Calculated properties

rock-salt rubidium iodide (Fm3̄m, cubic) (at 2 GPa) was studied in DFT-PBEsol, where its incompressibility equals 21 GPa. Experimentally, RbI (Fm-3m) at ambient pressure has a bulk modulus of 10.49 GPa (298 K, isothermal).
copper indium ditelluride (I4̄2d, tetragonal) was studied in DFT-PBEsol, where its unit-cell parameter a equals 6.183 Å, its lattice parameter c equals 12.40 Å, its ρ equals 6.078 g cm⁻³ and its average nearest-neighbor distance equals 2.620 Å. Measurements on it find a = 6.17 Å (chalcopyrite, 300 K) and a density of 6 g/cm³ (chalcopyrite).
Within DFT-r2SCAN, Sn2CuIn (P-6m2) is found to have a computed energy band gap of 0.00 eV.
TiWIrAl (F4̄3m, cubic) was studied in DFT (LDA), where its cell volume per atom equals 14.2 Å^3/atom.